According to SevenNet-0 (machine-learned potential), Cu3Ni5 (R-3m, No. 166) has an incompressibility of 183 GPa.